Compound; Symmetry; Case; Method; Result
orthorhombic NiGe; -; partner: Cu(111), face: (1 0 0); r²SCAN+rVV10; "work of adhesion to Cu(111) (r2SCAN+rVV10) 2.90 J m-2; ratio of work of adhesion to work of cohesion for the interface with Cu(111) (DFT, r2SCAN+rVV10) 0.78; excess energy per unit area of the interface with copper (111) at the r²SCAN+rVV10 level 1.20 J m-2"
Ir2ZnSi; P4/mmm; -; r²SCAN+rVV10; "work of adhesion to Cu(111) (r2SCAN+rVV10) 3.21 J m-2; excess energy per unit area of the interface with copper (111) at the r²SCAN+rVV10 level 0.57 J m-2; ratio of work of adhesion to work of cohesion for the interface with Cu(111) (DFT, r2SCAN+rVV10) 0.863"
Sc5C; R-3m; -; r²SCAN+rVV10; "work of adhesion to Cu(111) (r2SCAN+rVV10) 3.31 J m-2; ratio of work of adhesion to work of cohesion for the interface with Cu(111) (DFT, r2SCAN+rVV10) 0.888"
MgTi4N5; I4/m; partner: Cu(111), face: (0 0 1); r²SCAN+rVV10; "work of adhesion to Cu(111) (r2SCAN+rVV10) 1.67 J m-2; ratio of work of adhesion to work of cohesion for the interface with Cu(111) (DFT, r2SCAN+rVV10) 0.45; excess energy per unit area of the interface with copper (111) at the r²SCAN+rVV10 level 1.90 J m-2"
USc5C5; C2/m; -; r²SCAN+rVV10; "work of adhesion to Cu(111) (r2SCAN+rVV10) 2.44 J m-2; ratio of work of adhesion to work of cohesion for the interface with Cu(111) (DFT, r2SCAN+rVV10) 0.656"
rock-salt ScC; Fm-3m; -; r²SCAN+rVV10; "work of adhesion to Cu(111) (r2SCAN+rVV10) 2.20 J m-2; excess energy per unit area of the interface with copper (111) at the r²SCAN+rVV10 level 0.07 J m-2; ratio of work of adhesion to work of cohesion for the interface with Cu(111) (DFT, r2SCAN+rVV10) 0.59"
Rh2CdSi; P4/mmm; partner: Cu(111), face: (1 0 2); r²SCAN+rVV10; work of adhesion to Cu(111) (r2SCAN+rVV10) 3.06 J m-2
Sc3MnC3; Cmcm; -; r²SCAN+rVV10; work of adhesion to Cu(111) (r2SCAN+rVV10) 2.31 J m-2